AuRhCs4C4 (No. 164) by GGA-PBEsol → effective mass of electrons 0.44 m_e
Al2S3 (Cc), on the lattice of Ga2S3 by GGA-PBEsol (remark: doubtful) → effective mass of electrons 0.30 m_e
half-Heusler TaFeSb (F-43m), +1% biaxial strain in the (001) plane, other dimensions held by GLLB-SC (remark: doubtful) → effective mass of electrons 0.38 m_e
ordered PbHf0.5Ti0.5O3 (No. 225) by GGA-PBEsol (remark: doubtful) → effective mass of electrons 0.76 m_e
Rh2O3 (No. 167), +2% biaxial strain in the (0001) plane by GGA-PBEsol → effective mass of electrons 2.09 m_e
PbCd3Se4 (Cm), -2.4% biaxial strain in the (100) plane by PW91 (remark: doubtful: the k-points may have missed a band edge, or a crossing of bands) → effective mass of electrons 0.37 m_e
Pb2F2ClBr (No. 99), +3% uniaxial strain along [100] by r²SCAN → effective mass of electrons 0.45 m_e
ordered Sn0.25Ge0.25Si0.5O2 (No. 47), +1.5% uniaxial strain along [010] by GGA-PBEsol → effective mass of electrons 0.29 m_e